Calculated properties

At the r2SCAN meta-GGA level, AlRhZn₂ (I4̄m2, no. 119) shows an interband ε_2 at 0.5 eV of 9.7, an interband ε_2 at 0.75 eV of 14, an interband ε_2 at 1 eV of 23, an interband ε_2 at 1.25 eV of 23, an interband ε_2 at 1.5 eV of 17 and an interband ε_2 at 2 eV of 13. According to r2SCAN meta-GGA, NbW₁₄Zr (Cmmm, no. 65) has an interband ε_2 at 3 eV of 20 and an interband ε_2 at 5 eV of 21.